## GaN (gallium nitride), Mn substitutional on Ga next to a missing N atom, charge +1, spin 2, about Cs symmetry, nucleus: Ga with 3 N at 1.93 to 1.95 Å, 3.26 Å from the atom with the most spin, mean of 2 alike
HSE06 results
remark: the isotropic part lacks core polarization
gallium-69 contact hyperfine constant: 14.0 MHz
anisotropic part (A∥ − a_iso)/2 of the ⁶⁹Ga hyperfine interaction: 1.27 MHz